First-principles data

BaCaZr$_{2}$O$_{6}$ (Cmmm, No. 65) by PBEsol → calculated VBM–CBM gap 3.07 eV
BaCaF$_{4}$ (R$\bar{3}$m, No. 166), ε$_{biax}$ = +2% in the (0001) plane by PBE → calculated VBM–CBM gap 6.32 eV